DFT results

| compound | symmetry | case | functional | remark | algebraically smallest eigenvalue of Pij, the elastic dipole tensor, in the +1 charge state with EF at the valence-band edge (positive if the crystal expands) [eV] | elastic dipole P_mid (intermediate eigenvalue, positive for outward expansion of the crystal), charge +1, EF = VBM [eV] | largest eigenvalue of the defect force-dipole tensor at charge +1, with the Fermi level at the valence band edge (positive when the defect expands the lattice) [eV] |
|---|---|---|---|---|---|---|---|
| monoclinic HfO2 | P21/c | In on Hf's site next to interstitial Li, in its lowest form at each charge | HSEsol | the supercell may bias an open shell's anisotropy; not checked against measurements | 3.2 | 7.6 | 11.0 |